Compound; Case; Theory; Remark; Result
alpha-quartz silicon dioxide; (S(O)–Mg(Si)) defect complex, charge -1, spin 1/2, about C1 symmetry, nucleus: Mg with 3 O at 1.83 to 1.89 Å and 1 S at 2.53 Å, part of the defect, 2.53 Å from the atom with the most spin; DD-PBE0 on HSE06 geometries; -; "²⁵Mg nuclear quadrupole coupling constant 27.4 MHz; atomic spin population (Voronoi partitioning) -0.003 electrons"
initially clean a-HfO2 carrying 5.0 HCl per square nanometre; recoil ejection of HfCl3 from the surface, outward normal recoil on the HfCl3 moiety as a whole, bridging ligands shared with neighbours included, surface coordination 3 Hf-O/2 Cl-Hf, Hf 2.27 Å down from the highest atom, 1.19 nm² surface cell, 0 K; DFT (r2SCAN); a learned potential made the glass; "mean d_Hf-O to the surface prior to the kick 2.08 Å; mean d_Cl-Hf to the surface prior to the kick 2.64 Å; pre-kick mean Hf-Cl bond length in the group 2.54 Å; group Bader charge q_Bader before recoil 0.54 e; net atomic charge from Bader analysis of the Hf atom about to be kicked 2.53 e; mean Bader charge on the bonded Hf neighbors before the kick 2.60 e"
sapphire (aluminium oxide); (Mg(Al)–C(O)) defect complex, charge +1, atom: O with 1 C at 1.59 Å, 2 Al at 1.87 to 1.98 Å and 1 Mg at 2.04 Å, 1.6 Å from the defect; HSE06 ΔSCF on r²SCAN geometries; such values missed their lab check; O 1s core-level binding energy shift from the defect-free crystal 1.51 eV
hydroxylated m-ZrO2(-111) at a bridging OH coverage of 4.5 nm⁻²; "surface Zr atom (bonded to 7 O, and to O of the adsorbate; 1.7 Å below the adsorbate-free surface's top heavy atom) beside adsorbed atomic O, θ = 0.75 nm⁻²"; r²SCAN+rVV10; a bond of the surface opens; "d_min(Zr–O) 2.16 Å; length of the longest zirconium–oxygen bond 2.33 Å; substrate–adsorbate bond distance d(Zr–O) 2.19 Å"